Simulation summary

crystal & space group & theory & remark & mean electron effective mass [m_e] \\
\hline
PbGeSiN4 & Imma & MS0 & - & 0.29 \\
SnHgZn3S3Te2 & Cm & r²SCAN & doubtful & 0.69 \\
ordered KInSi0.5Ge1.5O6 & P1 & GGA-PBEsol & - & 0.35 \\
CuCNO & P63mc & r2SCAN+D3(BJ) & - & 0.64 \\
KIrSe2 & P-3m1 & GGA-PBEsol & - & 0.35 \\
MgSeO4 & I-4 & r²SCAN & - & 0.67 \\
Li2CaMgBr6 & R3 & r²SCAN & - & 0.35 \\
CdTiTeO6 & P312 & DFT-LDA & - & 0.47 \\
Rb2ThPbSeS3 & Pm & GGA-PBEsol & - & 0.77 \\
KLi2Sb & R-3m & GGA-PBEsol & - & 0.19 \\
Cs2SrPbCl6 & Fm-3m & r²SCAN & - & 0.61 \\
K5NaO2Po & P4/mmm & r2SCAN+D3(BJ)-ATM & - & 0.41 \\
CsNaCdS2 & I-4m2 & TPSS & - & 0.27 \\
ordered SnS0.5Se1.5 & P-1 & DFT-LDA & doubtful & 0.33 \\
lithium tetrabromozincate & I-4 & LAK & - & 0.41 \\
Sr2LuBiO6 & C2/m & r²SCAN & doubtful & 0.50 \\
Ca2SrCl6 & P-62m & GGA-PBEsol & - & 0.69 \\
BaCdO2 & P3121 & DFT-LDA & - & 0.40 \\
TiSe2Cl2 & P-1 & optB88-vdW & doubtful & 2.48 \\
Ag3ZrF7 & Cm & GGA-PBEsol & - & 0.71 \\
LiAgTa2S6 & R3 & GGA-PBEsol & - & 0.41 \\
CdHg2BeTe4 & I-4 & HSE & - & 0.09 \\
ordered BeHg0.5Zn0.5Te2 & Pmm2 & r2SCAN+rVV10 & - & 0.27 \\
chalcopyrite zinc silicon nitride & - & MS0 & - & 0.32 \\